formula; space group; system; theory; remark; result; lab value
ordered Mg0.25Zn0.75Se0.25Te0.75; P3m1; -; PBEsol+D3(BJ); doubtful: it includes the strain energy of another functional's geometry; ΔE_f -0.45 eV/atom; -
zinc selenide; P42/mnm; +1.5% biaxial (100) strain at constant perpendicular cell length; HSE06; -; "calculated minimum direct band gap 2.297 eV; hole effective mass (harmonic mean over directions) 0.407 m_e; elastic strain energy 4.611 meV per atom; average of the two in-plane principal stresses (tension taken as positive) 1.966 GPa"; "unstrained ZnSe (F-43m): band gap = 2.6 eV (0 K); unstrained ZnSe (zincblende, F-43m): hole mass = 0.6 m_e (300 K)"